Calculated properties

## c-silicon, nearest-neighbor B_Si–Mnᵢ pair, charge 0, spin 2, about Cs symmetry, nucleus: Si with 4 Si at 2.35 to 2.46 Å and 1 Mn at 2.46 Å, 2.46 Å from the atom with the most spin, mean of 2 alike
PBEsol on HSE06 geometries results
remark: the isotropic part lacks core polarization
²⁹Si a_iso: 3.18 MHz
A_dip(²⁹Si) (A∥ = A_iso + 2A_dip): 1.60 MHz

## β-silicon nitride, Taᵢ, charge +2, spin 3/2, about S6 symmetry, nucleus: Si with 4 N at 1.70 to 1.78 Å, 2.85 Å from the atom with the most spin, mean of 6 alike
HSE06 hybrid DFT results
remark: the isotropic part lacks core polarization
²⁹Si a_iso: -1.49 MHz
A_dip(²⁹Si) (A∥ = A_iso + 2A_dip): -0.52 MHz

## 4H-silicon carbide in P6₃mc, nearest-neighbor Si_C–V_C pair, 4H polytype, charge -1, spin 1/2, on the quasi-cubic site of C and the quasi-cubic site of C, about C1 symmetry, nucleus: Si with 3 C at 1.90 to 1.97 Å, with the most spin
HSE06 hybrid DFT results
remark: the isotropic part lacks core polarization
²⁹Si a_iso: -391 MHz
A_dip(²⁹Si) (A∥ = A_iso + 2A_dip): -29.9 MHz